Computed values

formula; space group; theory; result
intermetallic Ta3Co2Au3; P4/mmm; DFT-r2SCAN; "calculated density 16.31 g cm⁻³; formation energy with respect to competing phases 25 meV/atom; atomization energy per atom 5.57 eV/atom; DOS at EF 0.56 per eV per atom"
AcTaO4; P2/c; DFT-r2SCAN; "calculated density 8.85 g cm⁻³; atomization energy per atom 7.28 eV/atom"
Ba8W3Re2O24 (barium tungsten rhenium oxide); R-3m; DFT-r2SCAN; "calculated density 7.34 g cm⁻³; formation energy with respect to competing phases 48 meV/atom; atomization energy per atom 6.03 eV/atom; DOS at EF 0.29 per eV per atom"
Fe5Te4; I4/m; DFT-r2SCAN; "calculated density 7.23 g cm⁻³; atomization energy per atom 3.67 eV/atom; DOS at EF 0.375 per eV per atom"